When the 12 non-hydroxyl O atoms (those within 4 Å of the defect) at interstitial H (charge +1; as a hydroxyl; nearest metals Ga at 2.4 Å, In at 2.6 Å, Ga at 3.1 Å, Ga at 3.2 Å and In at 3.2 Å) in amorphous In-Ga oxide (In:Ga = 1:2) is calculated with DFT (r2SCAN) (remark: not checked against measurements; a learned potential made the glass; includes a lasting rearrangement of the glass; without the cell's charged background, about 0.2 eV higher per unit of positive charge), the mean initial-state O 1s binding-energy shift (relative to the same atoms without the defect) is 0.00 eV.
When the 15 O atoms (those within 4 Å of the defect) at an O vacancy holding one H (charge -1; as H on metal; the missing O was bonded to 1 In and 2 Zn; nearest metals Zn at 1.8 Å, In at 1.9 Å, Zn at 1.9 Å, In at 3.1 Å and Ga at 3.5 Å) in amorphous In-Ga-Zn oxide (In:Ga:Zn = 3:1:2) is calculated with DFT (r2SCAN) (remark: not checked against measurements; a learned potential made the glass; it may ionize in a larger cell; metals trap two of the electrons, and in HSE06 such forms are almost never as stable as charge +1; without the cell's charged background, about 0.2 eV higher per unit of positive charge), the mean initial-state O 1s binding-energy shift (relative to the same atoms without the defect) is -0.10 eV.
We ran DFT (r2SCAN) on the 12 O atoms (those within 4 Å of the defect) at interstitial H (charge -1; as H on metal; nearest metals Ga at 1.6 Å, In at 2.8 Å, In at 3.1 Å, In at 3.3 Å and Ga at 3.3 Å) in amorphous indium gallium zinc oxide with an atomic ratio of In:Ga:Zn = 4:1:1 (remark: not checked against measurements; a learned potential made the glass; usually not the lowest form at this charge; without the cell's charged background, about 0.2 eV higher per unit of positive charge) and found that its mean initial-state O 1s binding-energy shift (relative to the same atoms without the defect) is -0.23 eV.
We ran DFT (r2SCAN) on the 13 O atoms (those within 4 Å of the defect) at interstitial H (charge -1; as H on metal; nearest metals Ga at 1.6 Å, Zn at 2.1 Å, In at 2.8 Å, Zn at 3.0 Å and Zn at 3.2 Å) in amorphous indium gallium zinc oxide with an atomic ratio of In:Ga:Zn = 1:2:1 (remark: not checked against measurements; a learned potential made the glass; usually not the lowest form at this charge; without the cell's charged background, about 0.2 eV higher per unit of positive charge) and found that its mean initial-state O 1s binding-energy shift (relative to the same atoms without the defect) is -0.19 eV.
We ran DFT (r2SCAN) on the 11 non-hydroxyl O atoms (those within 4 Å of the defect) at interstitial H (charge -1; as a hydroxyl; nearest metals Ga at 2.5 Å, Ga at 2.6 Å, Ga at 2.6 Å, In at 2.8 Å and In at 2.8 Å) in amorphous indium gallium zinc oxide with an atomic ratio of In:Ga:Zn = 3:2:1 (remark: not checked against measurements; a learned potential made the glass; it may ionize in a larger cell; metals trap two of the electrons, and in HSE06 such forms are almost never as stable as charge +1; includes a lasting rearrangement of the glass; without the cell's charged background, about 0.2 eV higher per unit of positive charge) and found that its mean initial-state O 1s binding-energy shift (relative to the same atoms without the defect) is 0.10 eV.
We ran DFT (r2SCAN) on the 17 O atoms (those within 4 Å of the defect) at an O vacancy with one H 2.9 Å away (charge -1; as H on metal; the missing O was bonded to 3 Ga; the metals nearest to the vacant site are Ga at 1.5 Å, Ga at 1.6 Å, Ga at 2.1 Å, Ga at 3.1 Å and Ga at 3.5 Å) in amorphous Ga-Zn oxide (Ga:Zn = 5:1) (remark: not checked against measurements; a learned potential made the glass; metals trap two of the electrons; without the cell's charged background, about 0.2 eV higher per unit of positive charge) and found that its mean initial-state O 1s binding-energy shift (relative to the same atoms without the defect) is -0.17 eV.
When the 11 O atoms (those within 4 Å of the defect) at an O vacancy (charge +2; the missing O was bonded to 1 Ga and 2 Zn; nearest metals Zn at 2.3 Å, Zn at 2.6 Å, Ga at 2.9 Å, Zn at 3.1 Å and Zn at 3.1 Å) in amorphous Ga-Zn oxide (Ga:Zn = 1:2) is calculated with DFT (r2SCAN) (remark: not checked against measurements; a learned potential made the glass; without the cell's charged background, about 0.2 eV higher per unit of positive charge), the mean initial-state O 1s binding-energy shift (relative to the same atoms without the defect) is 0.11 eV.
When the 11 O atoms (those within 4 Å of the defect) at interstitial H (charge -1; as H on metal; nearest metals Zn at 1.6 Å, Zn at 1.9 Å, In at 2.0 Å, Zn at 2.2 Å and In at 3.4 Å) in amorphous indium gallium zinc oxide with an atomic ratio of In:Ga:Zn = 5:1:6 is calculated with DFT (r2SCAN) (remark: not checked against measurements; a learned potential made the glass; usually not the lowest form at this charge; without the cell's charged background, about 0.2 eV higher per unit of positive charge), the mean initial-state O 1s binding-energy shift (relative to the same atoms without the defect) is -0.03 eV.
When the 12 O atoms (those within 4 Å of the defect) at an O vacancy (charge +2; the missing O was bonded to 2 In and 2 Zn; nearest metals Zn at 1.8 Å, Zn at 2.0 Å, In at 2.4 Å, In at 2.4 Å and Ga at 3.1 Å) in amorphous In-Ga-Zn oxide (In:Ga:Zn = 5:1:3) is calculated with DFT (r2SCAN) (remark: not checked against measurements; a learned potential made the glass; includes a lasting rearrangement of the glass; without the cell's charged background, about 0.2 eV higher per unit of positive charge), the mean initial-state O 1s binding-energy shift (relative to the same atoms without the defect) is -0.03 eV.
We ran DFT (r2SCAN) on the 15 O atoms (those within 4 Å of the defect) at an O vacancy with one H 2.6 Å away (charge -1; as H on metal; the missing O was bonded to 4 In; the metals nearest to the vacant site are In at 1.8 Å, In at 2.1 Å, In at 2.3 Å, In at 3.0 Å and In at 3.9 Å) in glassy In2O3 (remark: not checked against measurements; a learned potential made the glass; it may ionize in a larger cell; metals trap two of the electrons, and in HSE06 such forms are almost never as stable as charge +1; without the cell's charged background, about 0.2 eV higher per unit of positive charge) and found that its mean initial-state O 1s binding-energy shift (relative to the same atoms without the defect) is -0.03 eV.
When the 11 O atoms (those within 4 Å of the defect) at an O vacancy (charge +2; the missing O was bonded to 1 Ga and 3 Zn; nearest metals Zn at 2.2 Å, Zn at 2.4 Å, Zn at 2.8 Å, Ga at 2.9 Å and Ga at 3.1 Å) in amorphous oxide of Ga and Zn in the atomic ratio 1:5 is calculated with DFT (r2SCAN) (remark: not checked against measurements; a learned potential made the glass; includes a lasting rearrangement of the glass; without the cell's charged background, about 0.2 eV higher per unit of positive charge), the mean initial-state O 1s binding-energy shift (relative to the same atoms without the defect) is 0.16 eV.
When the 11 O atoms (those within 4 Å of the defect) at interstitial H (charge -1; as H on metal; nearest metals Zn at 1.6 Å, Zn at 1.6 Å, In at 2.9 Å, In at 2.9 Å and In at 3.2 Å) in amorphous oxide of In and Zn in the atomic ratio 1:1 is calculated with DFT (r2SCAN) (remark: not checked against measurements; a learned potential made the glass; usually not the lowest form at this charge; includes a lasting rearrangement of the glass; without the cell's charged background, about 0.2 eV higher per unit of positive charge), the mean initial-state O 1s binding-energy shift (relative to the same atoms without the defect) is -0.18 eV.
When the 12 O atoms (those within 4 Å of the defect) at an O vacancy (charge 0; the missing O was bonded to 2 In and 2 Zn; nearest metals In at 1.3 Å, Zn at 2.1 Å, In at 2.4 Å, Zn at 3.1 Å and Zn at 3.1 Å) in amorphous In-Ga-Zn oxide (In:Ga:Zn = 2:1:3) is calculated with DFT (r2SCAN) (remark: not checked against measurements; a learned potential made the glass), the mean initial-state O 1s binding-energy shift (relative to the same atoms without the defect) is 0.08 eV.
When the 84 O atoms in amorphous indium gallium zinc oxide with an atomic ratio of In:Ga:Zn = 1:1:4 (pristine, quenched model 6) is calculated with DFT (r2SCAN) (remark: not checked against measurements; a learned potential made the glass), the mean initial-state O 1s binding-energy shift (of the 10 bonded to 1 Ga and 2 Zn, relative to the mean of all) is -0.22 eV, the mean initial-state O 1s binding-energy shift (of the 9 bonded to 1 Ga and 3 Zn, relative to the mean of all) is 0.20 eV, the mean initial-state O 1s binding-energy shift (of the 11 bonded to 2 In and 2 Zn, relative to the mean of all) is -0.07 eV, the mean initial-state O 1s binding-energy shift (of the 3 bonded to 1 In, 2 Ga and 1 Zn, relative to the mean of all) is 0.24 eV, the mean initial-state O 1s binding-energy shift (of the 6 bonded to 1 In, 1 Ga and 1 Zn, relative to the mean of all) is -0.13 eV and the mean initial-state O 1s binding-energy shift (of the 9 bonded to 1 In, 1 Ga and 2 Zn, relative to the mean of all) is 0.23 eV.
We ran DFT (r2SCAN) on the 14 non-hydroxyl O atoms (those within 4 Å of the defect) at interstitial H (charge +1; as a hydroxyl; nearest metals Ga at 2.3 Å, Ga at 2.4 Å, Ga at 2.6 Å, Zn at 2.6 Å and Zn at 3.0 Å) in amorphous oxide of Ga and Zn in the atomic ratio 2:1 (remark: not checked against measurements; a learned potential made the glass; without the cell's charged background, about 0.2 eV higher per unit of positive charge) and found that its mean initial-state O 1s binding-energy shift (relative to the same atoms without the defect) is 0.20 eV.
We ran DFT (r2SCAN) on the 13 O atoms (those within 4 Å of the defect) at interstitial H (charge -1; as H on metal; nearest metals In at 1.8 Å, In at 2.1 Å, In at 2.3 Å, In at 2.8 Å and In at 3.5 Å) in amorphous In-Ga oxide (In:Ga = 3:1) (remark: not checked against measurements; a learned potential made the glass; usually not the lowest form at this charge; without the cell's charged background, about 0.2 eV higher per unit of positive charge) and found that its mean initial-state O 1s binding-energy shift (relative to the same atoms without the defect) is -0.12 eV.
We ran DFT (r2SCAN) on the 12 non-hydroxyl O atoms (those within 4 Å of the defect) at interstitial H (charge -1; as a hydroxyl; nearest metals In at 2.4 Å, In at 2.7 Å, In at 2.7 Å, In at 2.8 Å and Zn at 2.8 Å) in amorphous In-Zn oxide (In:Zn = 2:1) (remark: not checked against measurements; a learned potential made the glass; the structure isn't a minimum in HSE06; it may ionize in a larger cell; metals trap two of the electrons, and in HSE06 such forms are almost never as stable as charge +1; without the cell's charged background, about 0.2 eV higher per unit of positive charge) and found that its mean initial-state O 1s binding-energy shift (relative to the same atoms without the defect) is -0.10 eV.
We ran DFT (r2SCAN) on the 16 non-hydroxyl O atoms (those within 4 Å of the defect) at interstitial H (charge +1; as a hydroxyl; nearest metals Ga at 2.4 Å, Ga at 2.6 Å, In at 2.7 Å, Ga at 2.8 Å and Ga at 3.0 Å) in amorphous indium gallium zinc oxide with an atomic ratio of In:Ga:Zn = 2:3:1 (remark: not checked against measurements; a learned potential made the glass; without the cell's charged background, about 0.2 eV higher per unit of positive charge) and found that its mean initial-state O 1s binding-energy shift (relative to the same atoms without the defect) is -0.01 eV.
When the 12 O atoms (those within 4 Å of the defect) at an O vacancy holding one H (charge +1; as H on metal; the missing O was bonded to 1 Ga and 3 Zn; nearest metals Ga at 1.8 Å, Zn at 2.0 Å, Zn at 2.3 Å, Zn at 2.8 Å and Ga at 3.4 Å) in amorphous indium gallium zinc oxide with an atomic ratio of In:Ga:Zn = 1:3:6 is calculated with DFT (r2SCAN) (remark: not checked against measurements; a learned potential made the glass; without the cell's charged background, about 0.2 eV higher per unit of positive charge), the mean initial-state O 1s binding-energy shift (relative to the same atoms without the defect) is 0.11 eV.
We ran DFT (r2SCAN) on the 14 non-hydroxyl O atoms (those within 4 Å of the defect) at interstitial H (charge +1; as a hydroxyl; nearest metals Ga at 2.4 Å, Ga at 2.4 Å, Ga at 2.4 Å, In at 2.8 Å and In at 2.9 Å) in amorphous oxide of In and Ga in the atomic ratio 2:1 (remark: not checked against measurements; a learned potential made the glass; without the cell's charged background, about 0.2 eV higher per unit of positive charge) and found that its mean initial-state O 1s binding-energy shift (relative to the same atoms without the defect) is 0.22 eV.
When the 14 O atoms (those within 4 Å of the defect) at an O vacancy holding two H (charge 0; as two H on metals; the missing O was bonded to 1 Ga and 2 Zn; nearest metals Ga at 1.8 Å, Zn at 2.0 Å, Zn at 2.1 Å, Zn at 2.8 Å and Zn at 3.7 Å) in amorphous oxide of Ga and Zn in the atomic ratio 1:1 is calculated with DFT (r2SCAN) (remark: not checked against measurements; a learned potential made the glass), the mean initial-state O 1s binding-energy shift (relative to the same atoms without the defect) is 0.15 eV.
We ran DFT (r2SCAN) on the 19 O atoms (those within 4 Å of the defect) at an O vacancy with one H 4.0 Å away (charge -1; as H on metal; the missing O was bonded to 4 Zn; the metals nearest to the vacant site are In at 1.9 Å, Zn at 2.0 Å, Zn at 2.0 Å, Zn at 2.0 Å and In at 3.2 Å) in amorphous oxide of In and Zn in the atomic ratio 1:5 (remark: not checked against measurements; a learned potential made the glass; it may ionize in a larger cell; metals trap two of the electrons, and in HSE06 such forms are almost never as stable as charge +1; without the cell's charged background, about 0.2 eV higher per unit of positive charge) and found that its mean initial-state O 1s binding-energy shift (relative to the same atoms without the defect) is -0.06 eV.
We ran DFT (r2SCAN) on the 19 O atoms (those within 4 Å of the defect) at an O vacancy with one H 4.2 Å away (charge -1; as H on metal; the missing O was bonded to 2 In, 1 Ga and 1 Zn; the metals nearest to the vacant site are In at 1.6 Å, In at 2.0 Å, Zn at 2.2 Å, Ga at 3.3 Å and Ga at 3.4 Å) in amorphous InGaZnO4 (remark: not checked against measurements; a learned potential made the glass; metals trap two of the electrons, and in HSE06 such forms are almost never as stable as charge +1; without the cell's charged background, about 0.2 eV higher per unit of positive charge) and found that its mean initial-state O 1s binding-energy shift (relative to the same atoms without the defect) is 0.01 eV.
We ran DFT (r2SCAN) on the 99 O atoms in amorphous indium gallium zinc oxide with an atomic ratio of In:Ga:Zn = 2:1:1 (pristine, quenched model 8) (remark: not checked against measurements; a learned potential made the glass) and found that its mean initial-state O 1s binding-energy shift (of the 8 bonded to 4 In, relative to the mean of all) is -0.07 eV, its mean initial-state O 1s binding-energy shift (of the 6 bonded to 1 In and 2 Ga, relative to the mean of all) is -0.06 eV, its mean initial-state O 1s binding-energy shift (of the 5 bonded to 1 In, 2 Ga and 1 Zn, relative to the mean of all) is 0.54 eV, its mean initial-state O 1s binding-energy shift (of the 11 bonded to 1 In, 1 Ga and 1 Zn, relative to the mean of all) is -0.19 eV and its mean initial-state O 1s binding-energy shift (of the 6 bonded to 1 In, 1 Ga and 2 Zn, relative to the mean of all) is 0.13 eV.